Computed values

* (101) monoclinic ZnAs2 surface: DFT (r2SCAN) E_surf 0.58 J m⁻²